Relaxed structures from a DFT study of Ru(CH2C(CH)CH2)(CO)3 adsorbed on Al/Ru-terminated RuAl(110)

They can include metastable forms and reference structures, such as a clean host or a free molecule. Learned potentials proposed many of the starting structures, and made any amorphous part.

A slab (Al56C7H5O3Ru57), relaxed in rev-vdW-DF2 with the first 56 atoms held:
128
Lattice="14.6617 0 0 -4.8872 12.0953 0 0 0 25" pbc="T T F"
Al 3.665 0 6
Al 10.996 0 6
Ru 1.222 0.864 6
Ru 8.553 0.864 6
Al 6.109 1.728 6
Al 13.44 1.728 6
Ru 3.665 2.592 6
Ru 10.996 2.592 6
Al 1.222 3.456 6
Al 8.553 3.456 6
Ru -1.222 4.32 6
Ru 6.109 4.32 6
Al 3.665 5.184 6
Al 10.996 5.184 6
Ru 1.222 6.048 6
Ru 8.553 6.048 6
Al -1.222 6.912 6
Al 6.109 6.912 6
Ru 3.665 7.776 6
Ru 10.996 7.776 6
Al 1.222 8.639 6
Al 8.553 8.639 6
Ru -1.222 9.503 6
Ru 6.109 9.503 6
Al -3.665 10.367 6
Al 3.665 10.367 6
Ru 1.222 11.231 6
Ru 8.553 11.231 6
Al 0 0 8.116
Al 7.331 0 8.116
Ru 4.887 0.864 8.116
Ru 12.218 0.864 8.116
Al 2.444 1.728 8.116
Al 9.774 1.728 8.116
Ru 0 2.592 8.116
Ru 7.331 2.592 8.116
Al 4.887 3.456 8.116
Al 12.218 3.456 8.116
Ru 2.444 4.32 8.116
Ru 9.774 4.32 8.116
Al 0 5.184 8.116
Al 7.331 5.184 8.116
Ru -2.444 6.048 8.116
Ru 4.887 6.048 8.116
Al 2.444 6.912 8.116
Al 9.774 6.912 8.116
Ru 0 7.776 8.116
Ru 7.331 7.776 8.116
Al -2.444 8.639 8.116
Al 4.887 8.639 8.116
Ru 2.444 9.503 8.116
Ru 9.774 9.503 8.116
Al 0 10.367 8.116
Al 7.331 10.367 8.116
Ru -2.444 11.231 8.116
Ru 4.887 11.231 8.116
Al 3.675 0.008 10.248
Ru 1.223 0.857 10.208
Ru 8.546 0.871 10.224
Al 6.114 1.726 10.241
Al 13.448 1.726 10.203
Ru 3.656 2.583 10.197
Ru 10.999 2.6 10.206
Al 1.229 3.458 10.228
Al 8.562 3.451 10.23
Ru -1.222 4.316 10.203
Ru 6.125 4.327 10.224
Al 3.643 5.181 10.2
Al 10.992 5.174 10.238
Ru 1.214 6.038 10.21
Ru 8.566 6.03 10.246
Al -1.228 6.903 10.217
Al 6.118 6.921 10.22
Ru 3.674 7.77 10.215
Ru 10.999 7.766 10.207
Al 1.221 8.643 10.2
Al 8.564 8.638 10.178
Ru -1.223 9.504 10.21
Ru 6.108 9.503 10.218
Al -3.666 10.358 10.217
Al 3.65 10.367 10.198
Ru 1.21 11.244 10.223
Ru 8.555 11.227 10.201
Al 6.116 12.09 10.187
Al 9.859 1.652 12.221
Al 4.861 3.459 12.182
Ru 12.256 0.828 12.283
Al 2.464 1.723 12.323
Ru 0.004 2.573 12.294
Al 12.244 3.439 12.304
Al -0.023 5.188 12.341
Al 7.401 5.17 12.29
Ru 12.19 6.047 12.313
Al 2.379 6.97 12.289
Ru -0.032 7.799 12.29
Al -2.478 8.642 12.342
Al 4.815 8.675 12.318
Ru 2.407 9.527 12.3
Ru 9.724 9.463 12.293
Ru -2.457 11.22 12.308
Ru 4.928 11.194 12.276
Al -4.867 12.064 12.341
Al 2.498 12.065 12.326
Ru 4.949 0.9 12.418
Ru 2.454 4.36 12.397
Ru 4.801 6.094 12.425
Al 9.755 6.91 12.36
Ru 7.26 7.782 12.408
Al -0.024 10.4 12.362
Al 7.348 10.367 12.357
Ru 7.372 2.551 12.528
Ru 9.815 4.27 12.611
C 8.99 2.635 13.849
C 6.158 6.86 13.774
C 4.041 4.788 13.904
C 5.954 2.428 13.976
Ru 6.07 4.432 14.239
H 9.64 1.813 14.255
O 5.35 1.544 14.596
C 9.105 3.845 14.643
O 3.041 4.679 14.614
C 10.434 4.359 14.771
H 11.258 3.655 14.92
O 6.163 6.613 14.981
C 7.905 4.401 15.299
H 10.573 5.324 15.266
H 8.072 5.414 15.695
H 7.622 3.725 16.134

A slab (Al56C7H5O3Ru57), relaxed in rev-vdW-DF2 with the first 56 atoms held:
128
Lattice="14.6617 0 0 -4.8872 12.0953 0 0 0 25" pbc="T T F"
Al 3.665 0 6
Al 10.996 0 6
Ru 1.222 0.864 6
Ru 8.553 0.864 6
Al 6.109 1.728 6
Al 13.44 1.728 6
Ru 3.665 2.592 6
Ru 10.996 2.592 6
Al 1.222 3.456 6
Al 8.553 3.456 6
Ru -1.222 4.32 6
Ru 6.109 4.32 6
Al 3.665 5.184 6
Al 10.996 5.184 6
Ru 1.222 6.048 6
Ru 8.553 6.048 6
Al -1.222 6.912 6
Al 6.109 6.912 6
Ru 3.665 7.776 6
Ru 10.996 7.776 6
Al 1.222 8.639 6
Al 8.553 8.639 6
Ru -1.222 9.503 6
Ru 6.109 9.503 6
Al -3.665 10.367 6
Al 3.665 10.367 6
Ru 1.222 11.231 6
Ru 8.553 11.231 6
Al 0 0 8.116
Al 7.331 0 8.116
Ru 4.887 0.864 8.116
Ru 12.218 0.864 8.116
Al 2.444 1.728 8.116
Al 9.774 1.728 8.116
Ru 0 2.592 8.116
Ru 7.331 2.592 8.116
Al 4.887 3.456 8.116
Al 12.218 3.456 8.116
Ru 2.444 4.32 8.116
Ru 9.774 4.32 8.116
Al 0 5.184 8.116
Al 7.331 5.184 8.116
Ru -2.444 6.048 8.116
Ru 4.887 6.048 8.116
Al 2.444 6.912 8.116
Al 9.774 6.912 8.116
Ru 0 7.776 8.116
Ru 7.331 7.776 8.116
Al -2.444 8.639 8.116
Al 4.887 8.639 8.116
Ru 2.444 9.503 8.116
Ru 9.774 9.503 8.116
Al 0 10.367 8.116
Al 7.331 10.367 8.116
Ru -2.444 11.231 8.116
Ru 4.887 11.231 8.116
Ru 1.223 0.863 10.207
Ru 8.542 0.876 10.239
Al 6.107 1.71 10.22
Al 13.45 1.726 10.203
Ru 3.653 2.593 10.206
Ru 11.008 2.575 10.215
Al 1.227 3.456 10.234
Al 8.58 3.462 10.226
Ru -1.224 4.309 10.204
Ru 6.113 4.318 10.211
Al 3.655 5.194 10.229
Al 10.993 5.159 10.207
Ru 1.221 6.029 10.213
Ru 8.553 6.058 10.214
Al -1.217 6.904 10.204
Al 6.1 6.917 10.228
Ru 3.671 7.766 10.223
Ru 11.002 7.768 10.214
Al 1.221 8.63 10.206
Al 8.561 8.636 10.237
Ru -1.217 9.499 10.209
Ru 6.131 9.49 10.211
Al -3.661 10.359 10.22
Al 3.68 10.367 10.208
Ru 1.229 11.227 10.233
Ru 8.562 11.234 10.203
Al -1.225 12.09 10.174
Al 6.111 12.082 10.188
Al 4.854 3.457 12.188
Al 7.349 5.191 12.21
Ru 12.231 0.855 12.285
Al 9.812 1.739 12.312
Al 2.439 1.753 12.338
Ru -0.012 2.574 12.302
Al 12.217 3.466 12.324
Al -0.032 5.183 12.337
Ru 12.189 6.061 12.276
Al 2.375 6.968 12.307
Ru -0.037 7.78 12.301
Al 4.828 8.728 12.308
Ru 2.418 9.521 12.303
Ru 9.791 9.496 12.313
Al 7.369 10.374 12.331
Ru -2.382 11.28 12.282
Ru 4.939 11.262 12.298
Al -4.855 12.076 12.342
Al 2.508 12.059 12.34
Ru 4.934 0.88 12.406
Ru 2.455 4.366 12.407
Al 9.729 6.9 12.356
Ru 7.254 7.787 12.399
Al -2.456 8.668 12.352
Al 0 10.353 12.367
Ru 7.331 2.601 12.504
Ru 9.772 4.308 12.46
Ru 4.807 6.166 12.53
C 5.868 1.943 13.792
C 4.039 4.761 13.849
C 8.8 3.058 13.95
C 6.372 6.436 13.913
Ru 6.066 4.491 14.263
C 9.366 5.314 14.398
H 9.243 2.231 14.545
O 3.098 4.567 14.63
H 8.998 6.327 14.643
O 6.902 7.369 14.554
C 8.438 4.217 14.808
O 5.642 2.32 14.943
H 10.33 5.173 14.913
C 7.564 4.266 15.894
H 7.202 3.342 16.35
H 7.563 5.165 16.517

A slab (Al56C7H5O3Ru57), relaxed in rev-vdW-DF2 with the first 56 atoms held:
128
Lattice="14.6617 0 0 -4.8872 12.0953 0 0 0 25" pbc="T T F"
Al 3.665 0 6
Al 10.996 0 6
Ru 1.222 0.864 6
Ru 8.553 0.864 6
Al 6.109 1.728 6
Al 13.44 1.728 6
Ru 3.665 2.592 6
Ru 10.996 2.592 6
Al 1.222 3.456 6
Al 8.553 3.456 6
Ru -1.222 4.32 6
Ru 6.109 4.32 6
Al 3.665 5.184 6
Al 10.996 5.184 6
Ru 1.222 6.048 6
Ru 8.553 6.048 6
Al -1.222 6.912 6
Al 6.109 6.912 6
Ru 3.665 7.776 6
Ru 10.996 7.776 6
Al 1.222 8.639 6
Al 8.553 8.639 6
Ru -1.222 9.503 6
Ru 6.109 9.503 6
Al -3.665 10.367 6
Al 3.665 10.367 6
Ru 1.222 11.231 6
Ru 8.553 11.231 6
Al 0 0 8.116
Al 7.331 0 8.116
Ru 4.887 0.864 8.116
Ru 12.218 0.864 8.116
Al 2.444 1.728 8.116
Al 9.774 1.728 8.116
Ru 0 2.592 8.116
Ru 7.331 2.592 8.116
Al 4.887 3.456 8.116
Al 12.218 3.456 8.116
Ru 2.444 4.32 8.116
Ru 9.774 4.32 8.116
Al 0 5.184 8.116
Al 7.331 5.184 8.116
Ru -2.444 6.048 8.116
Ru 4.887 6.048 8.116
Al 2.444 6.912 8.116
Al 9.774 6.912 8.116
Ru 0 7.776 8.116
Ru 7.331 7.776 8.116
Al -2.444 8.639 8.116
Al 4.887 8.639 8.116
Ru 2.444 9.503 8.116
Ru 9.774 9.503 8.116
Al 0 10.367 8.116
Al 7.331 10.367 8.116
Ru -2.444 11.231 8.116
Ru 4.887 11.231 8.116
Al 11.009 0.008 10.211
Ru 1.204 0.853 10.187
Ru 8.559 0.872 10.231
Al 6.115 1.711 10.228
Al 13.434 1.727 10.194
Ru 3.675 2.596 10.208
Ru 10.993 2.596 10.206
Al 1.211 3.462 10.234
Al 8.562 3.461 10.207
Ru -1.222 4.313 10.213
Ru 6.1 4.325 10.225
Al 3.644 5.178 10.245
Al 10.998 5.185 10.206
Ru 1.222 6.031 10.245
Ru 8.556 6.051 10.202
Al -1.226 6.909 10.2
Al 6.111 6.92 10.229
Ru 3.678 7.766 10.222
Ru 10.992 7.78 10.211
Al 1.227 8.636 10.201
Al 8.547 8.637 10.214
Ru -1.228 9.495 10.213
Ru 6.115 9.512 10.213
Al -3.65 10.373 10.225
Al 3.667 10.366 10.204
Ru 1.225 11.23 10.203
Ru 8.563 11.227 10.209
Al -1.218 12.073 10.226
Al 2.428 1.74 12.146
Ru 12.261 0.904 12.294
Al 4.891 3.434 12.259
Al 12.229 3.48 12.328
Ru 9.799 4.34 12.295
Al -0.071 5.221 12.303
Al 7.342 5.174 12.297
Ru 12.192 6.084 12.299
Al 9.749 6.922 12.344
Al 2.409 6.962 12.304
Ru -0.038 7.801 12.293
Ru 7.34 7.795 12.306
Al 4.888 8.656 12.34
Ru 2.453 9.51 12.297
Ru 9.772 9.509 12.292
Al 0.02 10.345 12.304
Ru 4.893 11.241 12.293
Al 2.427 12.078 12.336
Ru 4.857 0.812 12.351
Al 9.816 1.74 12.355
Ru 0.042 2.562 12.395
Ru 7.351 2.554 12.433
Ru 4.891 6.086 12.435
Al -2.466 8.684 12.355
Al 7.336 10.399 12.352
Ru -2.414 11.27 12.384
Al -4.874 12.082 12.355
Ru 2.358 4.375 12.608
C 1.427 2.8 13.92
C 3.18 0.873 13.99
C 6.75 2.972 14.13
H 2.487 0.007 14.28
C 2.636 5.264 14.43
C 5.415 5.981 14.38
H 4.147 0.664 14.495
C 2.596 2.157 14.533
Ru 4.313 4.277 14.502
H 0.838 3.341 14.68
O 6.291 3.253 15.198
O 2.033 5.93 15.22
O 5.993 6.543 15.257
C 3.214 2.768 15.665
H 3.951 2.168 16.211
H 2.571 3.392 16.296

A slab (Al56C7H5O3Ru57), relaxed in rev-vdW-DF2 with the first 56 atoms held:
128
Lattice="14.6617 0 0 -4.8872 12.0953 0 0 0 25" pbc="T T F"
Al 3.665 0 6
Al 10.996 0 6
Ru 1.222 0.864 6
Ru 8.553 0.864 6
Al 6.109 1.728 6
Al 13.44 1.728 6
Ru 3.665 2.592 6
Ru 10.996 2.592 6
Al 1.222 3.456 6
Al 8.553 3.456 6
Ru -1.222 4.32 6
Ru 6.109 4.32 6
Al 3.665 5.184 6
Al 10.996 5.184 6
Ru 1.222 6.048 6
Ru 8.553 6.048 6
Al -1.222 6.912 6
Al 6.109 6.912 6
Ru 3.665 7.776 6
Ru 10.996 7.776 6
Al 1.222 8.639 6
Al 8.553 8.639 6
Ru -1.222 9.503 6
Ru 6.109 9.503 6
Al -3.665 10.367 6
Al 3.665 10.367 6
Ru 1.222 11.231 6
Ru 8.553 11.231 6
Al 0 0 8.116
Al 7.331 0 8.116
Ru 4.887 0.864 8.116
Ru 12.218 0.864 8.116
Al 2.444 1.728 8.116
Al 9.774 1.728 8.116
Ru 0 2.592 8.116
Ru 7.331 2.592 8.116
Al 4.887 3.456 8.116
Al 12.218 3.456 8.116
Ru 2.444 4.32 8.116
Ru 9.774 4.32 8.116
Al 0 5.184 8.116
Al 7.331 5.184 8.116
Ru -2.444 6.048 8.116
Ru 4.887 6.048 8.116
Al 2.444 6.912 8.116
Al 9.774 6.912 8.116
Ru 0 7.776 8.116
Ru 7.331 7.776 8.116
Al -2.444 8.639 8.116
Al 4.887 8.639 8.116
Ru 2.444 9.503 8.116
Ru 9.774 9.503 8.116
Al 0 10.367 8.116
Al 7.331 10.367 8.116
Ru -2.444 11.231 8.116
Ru 4.887 11.231 8.116
Al 11.002 0.002 10.231
Ru 1.218 0.857 10.222
Ru 8.556 0.853 10.208
Al 6.127 1.739 10.157
Al 13.434 1.731 10.236
Ru 3.677 2.606 10.202
Ru 11.001 2.573 10.216
Al 8.557 3.446 10.207
Al 1.217 3.462 10.228
Ru -1.214 4.302 10.226
Ru 6.112 4.323 10.202
Al 3.666 5.179 10.239
Al 10.995 5.176 10.208
Ru 1.24 6.034 10.213
Ru 8.55 6.042 10.216
Al -1.211 6.904 10.193
Al 6.109 6.905 10.209
Ru 3.673 7.771 10.206
Ru 10.997 7.779 10.245
Al 1.23 8.629 10.199
Al 8.536 8.627 10.168
Ru -1.22 9.503 10.246
Ru 6.1 9.499 10.193
Al -3.644 10.364 10.237
Al 3.664 10.364 10.208
Ru 1.223 11.234 10.22
Ru 8.555 11.232 10.223
Al -1.215 12.084 10.236
Al 2.461 1.751 12.163
Al 9.794 12.024 12.243
Al 9.742 1.735 12.348
Ru 7.272 2.548 12.278
Al 4.869 3.511 12.332
Al 12.154 3.534 12.312
Ru 9.734 4.323 12.302
Al -0.046 5.226 12.305
Al 7.311 5.167 12.347
Ru -2.457 6.11 12.294
Ru 4.898 6.075 12.309
Al 2.46 6.903 12.349
Ru 0.018 7.761 12.289
Ru 7.345 7.78 12.28
Al 4.909 8.648 12.341
Ru 2.46 9.476 12.298
Al 0.058 10.338 12.318
Al 7.277 10.384 12.283
Ru 4.869 11.231 12.3
Ru 4.91 0.899 12.382
Ru 12.232 0.916 12.408
Ru 2.387 4.303 12.411
Al 9.773 6.893 12.38
Al -2.431 8.682 12.375
Ru 9.72 9.492 12.377
Al 2.459 12.06 12.358
Ru -2.356 11.227 12.545
Ru -0.076 2.666 12.56
C 3.596 0.475 13.765
C 13.805 1.263 13.935
C 1.471 2.966 13.882
C 9.722 10.366 14.145
Ru 1.1 0.934 14.275
C -2.469 10.197 14.507
O 12.747 1.072 14.565
O 2.021 3.785 14.626
H -2.544 9.091 14.58
H 8.788 10.619 14.675
O 3.3 0.796 14.918
C -3.774 10.785 14.909
H -1.631 10.493 15.146
C -3.963 11.665 16.009
H 9.692 11.795 16.415
H -3.134 11.87 16.689

A slab (Al56C7H5O3Ru57), relaxed in rev-vdW-DF2 with the first 56 atoms held:
128
Lattice="14.6617 0 0 -4.8872 12.0953 0 0 0 25" pbc="T T F"
Al 3.665 0 6
Al 10.996 0 6
Ru 1.222 0.864 6
Ru 8.553 0.864 6
Al 6.109 1.728 6
Al 13.44 1.728 6
Ru 3.665 2.592 6
Ru 10.996 2.592 6
Al 1.222 3.456 6
Al 8.553 3.456 6
Ru -1.222 4.32 6
Ru 6.109 4.32 6
Al 3.665 5.184 6
Al 10.996 5.184 6
Ru 1.222 6.048 6
Ru 8.553 6.048 6
Al -1.222 6.912 6
Al 6.109 6.912 6
Ru 3.665 7.776 6
Ru 10.996 7.776 6
Al 1.222 8.639 6
Al 8.553 8.639 6
Ru -1.222 9.503 6
Ru 6.109 9.503 6
Al -3.665 10.367 6
Al 3.665 10.367 6
Ru 1.222 11.231 6
Ru 8.553 11.231 6
Al 0 0 8.116
Al 7.331 0 8.116
Ru 4.887 0.864 8.116
Ru 12.218 0.864 8.116
Al 2.444 1.728 8.116
Al 9.774 1.728 8.116
Ru 0 2.592 8.116
Ru 7.331 2.592 8.116
Al 4.887 3.456 8.116
Al 12.218 3.456 8.116
Ru 2.444 4.32 8.116
Ru 9.774 4.32 8.116
Al 0 5.184 8.116
Al 7.331 5.184 8.116
Ru -2.444 6.048 8.116
Ru 4.887 6.048 8.116
Al 2.444 6.912 8.116
Al 9.774 6.912 8.116
Ru 0 7.776 8.116
Ru 7.331 7.776 8.116
Al -2.444 8.639 8.116
Al 4.887 8.639 8.116
Ru 2.444 9.503 8.116
Ru 9.774 9.503 8.116
Al 0 10.367 8.116
Al 7.331 10.367 8.116
Ru -2.444 11.231 8.116
Ru 4.887 11.231 8.116
Al 3.667 0.007 10.198
Ru 1.211 0.852 10.229
Ru 8.545 0.874 10.208
Al 6.104 1.735 10.211
Al 13.443 1.728 10.229
Ru 3.658 2.618 10.216
Ru 10.998 2.58 10.212
Al 8.559 3.468 10.212
Ru -1.214 4.308 10.248
Ru 6.111 4.336 10.219
Al 3.684 5.184 10.22
Al 10.993 5.174 10.174
Ru 1.233 6.038 10.221
Ru 8.554 6.058 10.207
Al -1.235 6.903 10.21
Al 6.102 6.904 10.235
Ru 3.679 7.784 10.203
Ru 10.996 7.776 10.22
Al 8.552 8.638 10.211
Al 1.231 8.657 10.201
Ru -1.216 9.488 10.237
Ru 6.111 9.494 10.206
Al -3.674 10.364 10.2
Al 3.675 10.38 10.168
Ru 1.221 11.236 10.222
Ru 8.534 11.229 10.196
Al 6.086 12.085 10.208
Al 1.213 3.424 10.27
Al 0.047 5.124 12.245
Al 2.483 6.947 12.186
Ru 12.159 0.819 12.282
Ru 4.877 0.864 12.309
Al 2.47 1.707 12.258
Ru 7.356 2.606 12.3
Al 4.927 3.414 12.3
Al 12.25 3.438 12.336
Ru 9.858 4.359 12.286
Ru 7.331 7.777 12.303
Al 4.886 8.622 12.334
Al -2.491 8.686 12.328
Ru 9.747 9.525 12.301
Al -0.041 10.413 12.326
Al 7.286 10.364 12.344
Ru -2.454 11.22 12.286
Ru 4.804 11.19 12.288
Al 9.73 12.078 12.307
Al 7.31 0.044 12.366
Al 9.764 1.733 12.35
Al 7.381 5.183 12.35
Ru 4.86 6.001 12.425
Ru -2.405 6.105 12.417
Al 9.762 6.932 12.356
Ru 0.002 7.782 12.429
Ru 2.398 9.523 12.4
Ru -0.009 2.512 12.518
Ru 2.473 4.26 12.558
C -1.106 6.654 13.799
C 1.395 8.534 13.781
C 3.294 5.779 13.887
Ru 1.345 6.055 14.298
C -1.005 3.236 14.441
C 1.465 4.02 14.427
C 0.76 1.597 14.467
C 0.413 2.996 14.52
H 1.812 1.322 14.622
H -1.363 4.249 14.639
O 4.28 5.818 14.643
H 0.068 0.879 14.921
H 13.015 2.458 14.87
O -0.802 6.429 14.975
O 1.517 8.17 14.953
H 2.301 3.812 15.132
